Simulation summary

1. Cs4Ca3F10 [I4/mmm]: r²SCAN ε<sub>STH</sub> − ε<sub>VBM</sub> 4.20 eV, hole self-trapping energy 1.524 eV
2. Y3AlO6 [Cmc21]: r²SCAN ε<sub>STH</sub> − ε<sub>VBM</sub> 1.96 eV, hole self-trapping energy 0.62 eV, energy level above the VBM of a hole self-trapped on O 1.96 eV